Computed values

| crystal | space group | case | functional | remark | result |
|---|---|---|---|---|---|
| SrPbZn2O2S2 | P3m1 | - | LDA+U | - | V/N 18 Å³ per atom |
| Nb | Im-3m | +3.6% shear strain between [110] and [001] | r2SCAN | - | average distance from each atom to its closest neighbor 2.813 Å; shortest Nb nearest-neighbour distance 2.813 Å; distance from niobium to the furthest atom in its first coordination sphere 2.910 Å |
| BrClH4Hg2N2 | Pmm2, No. 25 | ε_biax = +1.2% in the (001) plane | HSE06 | - | computed energy gap 3.5 eV |
| Cu2CdGeS3Te | Cm | - | PBEsol | doubtful: the gap is so narrow that the bands may be crossed or inverted | computed energy gap 0.1 eV |
| Mg2HgZnS4 (magnesium mercury zinc sulfide) | Cm, No. 8 | - | LDA | - | V/N 22 Å³ per atom |
| La-Pb-Al compound La12Pb3Al | P4/mmm, No. 123 | - | PBEsol | - | bulk modulus K 45 GPa |
| Mn4NbPtC2 | Immm | - | MACE-MPA-0 (machine-learned potential) | - | G_H 90.86 GPa; modulus of elasticity (Hill average) 235.3 GPa; ν_H 0.295; longitudinal wave velocity of the polycrystalline aggregate 5.600 km s⁻¹; speed of sound (shear waves, polycrystal) 3.019 km s⁻¹; Debye temperature Θ_D from the average sound velocity 450.2 K |
| Ga2Te5 | I4/m | +3% uniaxial strain along [100] | MS-PBEl | doubtful | m_e* 0.21 m_e |